According to r2SCAN, interstitially incorporated Ca in amorphous Zn2SiO4 (in the 0 charge state, mean over the most stable site of each cell) (remark: not checked against measurements; a learned potential made the glass; charge or spin leaves the guest in some cells; the glass settled further in some cells) has an incorporation energy with respect to bulk Ca of -3.05 eV and a solution energy relative to a free Ca atom of -5.16 eV.

At the PBE0-D3(BJ)//ωB97X-D3(BJ) (ωB97X-V for some structures) level, the gas-phase reaction MoOF4 + Si(OCH3)(OSiH3)3 → Mo(OSi(OSiH3)3)(CH3O)F4 (second reactant: a molecular model of a methoxy group; surface modeled: silica) (remark: not checked against measurements) shows a singlet TS enthalpy relative to isolated reactants (T = 298 K) of 48.6 kJ mol⁻¹.

At the B2GP-PLYP-D3(BJ)//ωB97X-D3(BJ) level, the gas-phase dissociative electron attachment e⁻ + P(NH2)(NHtBu)2 → P(NH2)(NHtBu)⁻ + NHtBu (remark: not checked against measurements) shows a reaction threshold energy from thermochemistry at 0 K of 2.79 eV.

According to one-shot HSE06 on r²SCAN+rVV10 orbitals and geometries, a free-standing (010) film of 6 cation layers cut from brookite (Pbca) TiO2 (indexed on a 9.2 × 5.4 × 5.1 Å cell, with 5 H2O taken up on each face per 47 Å² cell) (remark: not checked against measurements; some molecules are loosely bound and turn easily; sensitive to the arrangement of H; one-shot gaps come out too wide in this compound; the k-mesh can miss a band edge) has a mean of the top- and bottom-surface EAs of 3.43 eV and a calculated band-gap energy (counting any surface states) of 4.44 eV.

According to LAK on r²SCAN geometries, an O atom (bonded to 1 In and 2 Ga; 3.28 Å from the defect) at an O vacancy holding one H (charge +1; as H on metal; the missing O was bonded to 3 In and 1 Ga; nearest metals Ga at 1.9 Å, In at 2.1 Å, In at 2.3 Å, In at 2.7 Å and In at 3.6 Å) in a-InGaO (In:Ga = 1:2) (remark: such values missed their lab check; a learned potential made the glass) has a C_Q(¹⁷O) of 3.93 MHz.

At the HSE06//r²SCAN+rVV10 level, the reaction 1/2 I2(g) → I(surface) on clean p(2×2)-reconstructed Ge(100) surface with asymmetric (buckled) dimers after uptake of 3.1 I atoms/nm² (surface area of 1.28 nm² per cell) (remark: r2SCAN+rVV10 missed its lab check on metals) shows an integral reaction energy at this coverage, averaged from zero coverage of -1.46 eV and a mean reaction energy between 1.6 nm⁻² and this coverage of -1.44 eV.

At the HISS level, the complex formed by a substitutional Te atom and a substitutional Sb atom in Si (silicon) (spin-polarized, total moment 1 μB at charge state +2 and 0 μB at charge state +1) (remark: it has rearranged away from the named sites; the pair isn't bound at some charges; one vibration describes it poorly; such barriers missed their lab check, and real ones can be far lower) shows a ΔE_b for hole capture, q = +1 (classical, from potential energy curves along the configuration coordinate) of 0.02 eV and a Marcus barrier for hole capture in charge state +1 of 0.00 eV.

According to PW6B95-D3(BJ)//ωB97X-D3(BJ), the reactant complex of the gas-phase reaction Hf(CH3)2Cp2 + HOSiH2OSiH2OH → Hf(OSiH2OSiH2OH)(CH3)2Cp + CpH (singlet; path: direct proton transfer from the second OH; second reactant: a molecular model of a pair of neighbouring silanols; surface modeled: silica) (remark: not checked against measurements) has a H(298 K) − ΣH(free reactants, 298 K) of -29.6 kJ mol⁻¹.